Calculated properties

Task: estimate the SevenNet-l3i5+D3(BJ) (machine-learned potential) result for Na2GeO2 (No. 19).
Answer: Hill-averaged shear modulus GH 28.53 GPa, Hill Young's modulus EH 69.55 GPa, Poisson's ratio (Voigt–Reuss–Hill average) 0.219, vL (polycrystal) 4.807 km/s, S-wave velocity of the polycrystalline material 2.884 km/s and Debye characteristic temperature from elastic data 388.8 K

Task: estimate the PET-OMat-S+D3(BJ) (machine-learned potential) result for WMo3S8 (No. 63).
Answer: Hill-averaged shear modulus GH 36.82 GPa, Hill Young's modulus EH 91.86 GPa, highest Γ-point phonon frequency of the simulation cell 459.0 1/cm, energy relative to the ordered Pmm2 structure -0.085 meV/atom and Poisson's ratio (Voigt–Reuss–Hill average) 0.247

Q: What does DFT (PBEsol) give for Y3Sc2N5 (R-3m)?
A: The Hill-averaged shear modulus GH is 135.0 GPa, the Hill Young's modulus EH is 324.5 GPa, the elastic stiffness constant C11 is 357.6 GPa, the elastic stiffness constant C12 is 94.10 GPa, the elastic stiffness constant C13 is 90.35 GPa and the elastic stiffness constant C33 is 368.4 GPa.

Q: What does MACE-MPA-0 (machine-learned potential) give for NaBiRu2O6 (P4/mmm)?
A: The Hill-averaged shear modulus GH is 45.22 GPa, the Hill Young's modulus EH is 124.1 GPa, the elastic stiffness constant C11 is 218.7 GPa, the elastic stiffness constant C12 is 98.06 GPa, the elastic stiffness constant C13 is 150.5 GPa and the elastic stiffness constant C33 is 259.7 GPa.